DFT results

compound	space group	system	method	remark	substitutional energy [eV]
AlPd9Ti2	P4/mmm, No. 123	Pb_Al center, 1 of 4 replaced	r2SCAN+rVV10	doubtful: it includes the strain energy of another functional's geometry	1.33
Zr2PtAu3	P4mm	Hf substituting for Zr (next to 6 Au and 4 Pt), 1 in 8	r2SCAN+rVV10	-	0.00
body-centered tetragonal In	-	Hg_In center, 1 of 32 replaced	r2SCAN	-	0.06
PdTa	P4/nmm, No. 129	Bi_Ta center, 1 of 16 replaced	r2SCAN	-	1.43